Calculated properties

ordered Mg$_{0.25}$Zn$_{0.25}$Hg$_{0.5}$S$_{0.25}$Te$_{0.75}$ (Pm) was studied in PBEsol, where its average volume per atom equals 29.9 Å3/atom.